Calculations on Nᵢ in monoclinic hafnium oxide with HSE06 hybrid DFT (remark: N_i(-3) can rearrange into a lower defect; the host may rearrange around N_i(-3); N_i can rearrange into a lower defect) yield a magnetic moment (q = -3) of 0 Bohr magnetons.